{"formula": "Pd2CuSn", "sg": "P4/mmm", "case": "neutral Cu vacancy, 32-atom cell, from the pure elements", "xc": "r2SCAN+SOC", "formation energy [eV]": 0.33}
{"formula": "Hf5Ga2N3", "sg": "R-3m", "case": "neutral hafnium monovacancy (site 3 of 3), cell size N_atoms = 40", "xc": "GGA-PBEsol", "density of states within about 0.4 eV of the Fermi level [states/eV per atom]": 0.340}
{"formula": "Zr6C2N", "sg": "P4_2/mnm", "case": "(110)-oriented surface, 7.7-Å-thick slab", "xc": "HISS", "calculated band gap [eV]": 0.00}
{"formula": "Ba2CaAu", "sg": "P4mm", "case": "La substituting for Ba (9-fold site), 1 in 16", "xc": "HSE", "density of states within about 0.4 eV of the Fermi level [states/eV per atom]": 0.835}
{"formula": "HfSn2S3Se3", "sg": "R3", "xc": "r2SCAN+D3(BJ)", "calculated smallest direct gap [eV]": 1.123}
{"formula": "Ba2N2F", "sg": "C2/c", "xc": "PET-MAD-S 1.6 (machine-learned potential)", "remark": "without LO-TO splitting", "highest zone-center phonon frequency [cm⁻¹]": 1316}
{"formula": "In2ZrSe3", "sg": "P2_1/m", "case": "isolated sheet, 2 ML", "xc": "HLE17", "ionization potential [eV]": 4.91}
{"formula": "Ag2HgGeSe2Te2", "sg": "Fmm2", "case": "(110)-oriented surface, 6.1-Å-thick slab", "xc": "GGA-PBEsol", "remark": "doubtful: the cells may differ in a second way, such as a distortion that only some of them made, so their differences needn't come from the stated change", "ionization potential [eV]": 5.33}
{"formula": "NbSi4C5", "sg": "P3m1", "xc": "optB88-vdW", "density of states within about 0.4 eV of the Fermi level [states/eV per atom]": 0.235}
{"formula": "ZrCl2I2", "sg": "P2/c", "case": "neutral chlorine monovacancy, 30-atom supercell, referenced to the pure elements", "xc": "r2SCAN+D3(BJ)", "formation energy [eV]": 4.01}
{"formula": "HfSeHBr", "sg": "R3m", "xc": "MACE-MPA-0+D3(BJ) (machine-learned potential)", "elastic constant C44 [GPa]": 10.36, "Poisson's ratio (Hill average)": 0.270}
{"formula": "ZrSSe", "sg": "Pnma", "xc": "GGA-PBEsol", "density [g/cm³]": 6.040, "mean distance to the nearest neighbour [Å]": 2.700, "lattice constant a [Å]": 7.090, "lattice constant b [Å]": 3.828, "lattice constant c [Å]": 8.196, "mean distance from Zr to its 9 nearest neighbours [Å]": 2.783}
{"formula": "palmierite-type Ba3Nb2O8", "case": "substitutional cesium on the barium site (4-fold site), 1-in-6 replacement", "xc": "HLE17", "net spin moment of the cell [μB]": 1, "largest spin moment on one atom [μB]": 0.129}
{"formula": "Nb2RuAl3", "sg": "P63/mmc", "xc": "HSE", "density of states within about 0.4 eV of the Fermi level [states/eV per atom]": 0.507}
{"formula": "BaGa2O4", "sg": "Ama2", "case": "neutral gallium monovacancy, 42-atom supercell, referenced to the pure elements", "xc": "r2SCAN+rVV10", "remark": "doubtful: it includes the strain energy of another functional's geometry", "formation energy [eV]": 8.78}
{"formula": "Zn2ZrF8", "sg": "C2/m", "case": "(001)-oriented surface, 12.8-Å-thick slab", "xc": "SCAN+rVV10", "electron affinity [eV]": 3.39}